{"formula": "MgCd4Se5", "sg": "I-4", "case": "(100) surface, 19.1 Å film", "xc": "HISS", "E_vac − E_CBM [eV]": 4.75}
{"formula": "BaBe2N2(1 0 1)", "sg": "I4/mcm, #140", "case": "9.3-Å-thick slab", "xc": "DFT (r2SCAN)", "E_vac − E_CBM [eV]": 1.33}
{"formula": "BiAsSe3", "case": "two-dimensional structure", "xc": "hybrid DFT (HSE06)", "E_vac − E_CBM [eV]": 4.79}
{"formula": "InSe3", "sg": "P1, #1", "case": "two-dimensional structure, 1L", "xc": "optB88-vdW", "remark": "doubtful", "E_vac − E_CBM [eV]": 4.20}
{"formula": "Mg2Cd3SSe4", "sg": "R3m", "case": "(11-20) surface, 8.4 Å film", "xc": "DFT-LDA", "E_vac − E_CBM [eV]": 4.41}
{"formula": "FrLuSe2", "sg": "R-3m", "case": "(11-20) surface, 8.2 Å film", "xc": "DFT (PBEsol)", "E_vac − E_CBM [eV]": 2.28}
{"formula": "double perovskite Sc2MnNiO6(0 1 0)", "case": "5.3-Å-thick slab", "xc": "HISS", "remark": "not the ground state", "E_vac − E_CBM [eV]": 4.02}
{"formula": "Cu2O3(0 1 0)", "sg": "Fdd2, #43", "case": "14.9-Å-thick slab", "xc": "DFT-LDA", "E_vac − E_CBM [eV]": 7.07}
{"formula": "Mg2V2O7(1 1 0)", "sg": "C2/m, #12", "case": "15.1-Å-thick slab", "xc": "r²SCAN+D3(BJ)", "E_vac − E_CBM [eV]": 4.76}
{"formula": "Zn6S5Se", "sg": "C2", "case": "(100) surface, 5.7 Å film", "xc": "DFT (r2SCAN)", "E_vac − E_CBM [eV]": 3.40}
{"formula": "KSnF3(10-11)", "sg": "R-3, #148", "case": "10.7-Å-thick slab", "xc": "HISS", "E_vac − E_CBM [eV]": 1.04}
{"formula": "SrAs", "sg": "Immm", "case": "(100) surface, 9.1 Å film", "xc": "DFT (PBEsol)", "E_vac − E_CBM [eV]": 2.77}
{"formula": "MgZrN2(1 1 0)", "sg": "I41/amd, #141", "case": "7.9-Å-thick slab", "xc": "DFT (PBEsol)", "E_vac − E_CBM [eV]": 3.09}
{"formula": "KNaZnSe2", "case": "(001) surface slab, approximately 8 Å thick, indexed in the unit cell of the ordered structure", "xc": "hybrid DFT (HSE06)", "E_vac − E_CBM [eV]": 2.35}
{"formula": "Sc2GaAlN4(0 1 0)", "sg": "C2/m, #12", "case": "7.7-Å-thick slab", "xc": "DFT (r2SCAN)", "E_vac − E_CBM [eV]": 2.73}
{"formula": "GdSeO3Cl(0 1 0)", "sg": "Pnma, #62", "case": "10.5-Å-thick slab", "xc": "hybrid DFT (HSE06)", "E_vac − E_CBM [eV]": 2.50}
{"formula": "Ca3InN3(0001)", "sg": "P63/m, #176", "case": "12.5-Å-thick slab", "xc": "DFT (r2SCAN)", "E_vac − E_CBM [eV]": 3.02}
{"formula": "Ge5Si", "sg": "P21/m", "case": "(010) surface, 8.0 Å film, hydrogen-capped", "xc": "optB88-vdW", "E_vac − E_CBM [eV]": 2.98}
{"formula": "In2GaP2As(0 1 0)", "sg": "Cm, #8", "case": "8.2-Å-thick slab", "xc": "HSE03", "E_vac − E_CBM [eV]": 3.73}
{"formula": "Ag2CdI4(1 0 1)", "sg": "I-42m, #121", "case": "5.7-Å-thick slab", "xc": "TASK", "E_vac − E_CBM [eV]": 2.51}
{"formula": "KZrF5(0 0 1)", "sg": "Immm, #71", "case": "4.6-Å-thick slab", "xc": "DFT-LDA", "E_vac − E_CBM [eV]": 3.31}
{"formula": "BiSeBr", "sg": "P3m1", "case": "sheet, 1 layer", "xc": "TPSS", "remark": "doubtful", "E_vac − E_CBM [eV]": 4.56}
{"formula": "Mg2Cd3Te5(11-20)", "sg": "R3m, #160", "case": "6.9-Å-thick slab", "xc": "PBEsol+D3", "E_vac − E_CBM [eV]": 3.49}
{"formula": "KIn2ClBr2(1 1 0)", "sg": "I4/mmm, #139", "case": "9.6-Å-thick slab", "xc": "DFT (PBEsol)", "E_vac − E_CBM [eV]": 2.68}